First-principles data

free-standing (001) slab of polar orthorhombic (Pca21) Hf0.5Zr0.5O2 with 6 cation layers, polar axis c, Hf and Zr in alternate planes, 1×2 cell, with 2 × (OH⁻ added on the positive face and H⁺ added on the negative face) per 53 Å² cell; r²SCAN+rVV10 (remark: not checked against measurements; sensitive to the arrangement of H; the k-mesh can miss a band edge); ionisation energy (polarization's positive face): 6.86 eV; ionisation energy (polarization's negative face): 5.89 eV; electron affinity (polarization's positive face): 2.65 eV; electron affinity (polarization's negative face): 1.69 eV; calculated band gap (counting any surface states): 4.2 eV
the gas-phase dissociation HfCp⁻ → Hf + Cp⁻; ωB97M-V//ωB97X-D3(BJ) (remark: not checked against measurements; an atom's spin-orbit lowering may be too small; more diffuse functions might bind the anion more); dissociation energy at 0 K: 2.65 eV
reaction Al(C2H5)2(acac)* → Al(C2H5)(acac)* + C2H5* on Al/Rh-terminated RhAl(110), acac: acetylacetonate; harmonic transition-state theory on r²SCAN+rVV10//rev-vdW-DF2 (remark: the same calculation in rev-vdW-DF2 missed its lab check on barriers; DFT didn't follow the whole path); log10 of the forward rate constant in s⁻¹ (200 °C): 8.7; log10 of the forward rate constant in s⁻¹ (300 °C): 9.3; log10 of the forward rate constant in s⁻¹ (400 °C): 9.7; log10 of the backward rate constant in s⁻¹ (300 °C, per site at unit coverages): 5.4; log10 of the reaction probability per collision from the gas (300 °C): 0.0
amorphous InGaZnO4 (cooled at 3 K/ps), O atom (bonded to 2 In, 1 Ga and 1 Zn; 3.65 Å from the defect) at interstitial H (charge +1; as a hydroxyl; nearest metals Zn at 2.5 Å, In at 2.6 Å, Ga at 2.9 Å, Zn at 2.9 Å and Zn at 3.1 Å); DFT (r2SCAN) (remark: such values missed their lab check; a learned potential made the glass; includes a lasting rearrangement of the glass); quadrupole coupling C_Q of ¹⁷O: -2.73 MHz; field-gradient asymmetry η: 0.41